First-principles data

The (001) surface of HfTiO4 [P2/c] (7.7 Å film) was studied in revPBE, where its ionization potential equals 5.92 eV.

Neutral hydrogen in an interstitial position in body-centered cubic lithium metal (54-atom cell) was studied in r2SCAN, where its largest shift of a host atom equals 0.342 Å.

Within LDA, SnLiNa2 [P63/mmc] is found to have a lowest optical phonon at the zone centre (negative if imaginary) of 48.67 cm⁻¹.

Within HSE06, S substituting for Se in a sheet of Al2TeSe (1 in 12) is found to have a calculated widest gap near the Fermi level of 2.333 eV and a calculated gap between filled and empty levels of 2.333 eV.